compound & case & theory & remark & result \\
\hline
a free-standing (001) film of 6 cation layers cut from polar orthorhombic (Pca21) HfO2 & polar axis c, at +3% biaxial strain, with 1 × (OH⁻ added on the positive face and H⁺ added on the negative face) per 28 Å² cell & HSE06 on r2SCAN+rVV10 geometries & this method missed its lab check; sensitive to the arrangement of H; the k-mesh can miss a band edge & bulk-referenced ionization potential of the positively polarized surface 7.64 eV; bulk-based ionization potential (IP) of the negative polar face 7.03 eV \\
a free-standing (010) film of 2 cation layers cut from polar orthorhombic (Pca21) ZrO2 & polar axis c, bare & r2SCAN+rVV10 & not checked against measurements; the film left that phase as it relaxed, and what it became depends on the search; the k-mesh can miss a band edge & IP (average of both sides) 7.46 eV; electron affinity χ (two-surface average) 3.02 eV; theoretical band gap E_g (counting any surface states) 4.43 eV \\
substrate-free Hf0.5Zr0.5O2 film 7 cation layers thick, cut parallel to the (110) plane of the tetragonal P42/nmc crystal & Miller indices referred to a 3.6 × 3.6 × 5.2 Å cell, alternating Hf and Zr planes, clean surface & r2SCAN+rVV10 & not checked against measurements; the film left that phase as it relaxed, and what it became depends on the search; the k-mesh can miss a band edge & surface ionization potential on the side where the vacuum level lies higher 7.46 eV; lower of the two faces' vacuum levels minus the valence band edge energy 7.36 eV; E_vac − E_CBM at the surface with the higher vacuum level 3.35 eV; electron affinity of the surface with the lower vacuum level 3.25 eV; theoretical band gap E_g (counting any surface states) 4.11 eV \\